Compound & Space group & System & Method & Remark & Result \\
\hline
barium lanthanum zinc sulfide (BaLa$_2$ZnS$_5$) & I4/mcm & Cd dopant on a Zn site, sublattice concentration 1/4 & r²SCAN0 & - & calculated widest gap near the Fermi level 3.179 eV; calculated gap between filled and empty levels 3.179 eV \\
CdSTe$_3$Zn$_3$ & Pm & neutral missing Te atom (site 6 of 6), supercell size: 32 atoms & PBEsol & - & calculated widest gap near the Fermi level 0.894 eV; calculated gap between filled and empty levels 0.894 eV \\
indium gallium aluminum nitride (In$_2$GaAl$_5$N$_8$) & Cm & neutral antisite Ga on the In sublattice (site 1 of 2), supercell size: 32 atoms & r²SCAN & - & calculated widest gap near the Fermi level 2.551 eV; calculated gap between filled and empty levels 2.551 eV \\
potassium gold selenide (K$_3$AuSe$_2$) & R$\bar{3}$c & neutral antisite Se on the Au sublattice, supercell size: 24 atoms & r²SCAN0 & doubtful: the run may have ended in a false, metastable or unconverged electronic or spin state & calculated widest gap near the Fermi level 3.073 eV; calculated gap between filled and empty levels 0.000 eV; largest spin moment on one atom 0.298 μB \\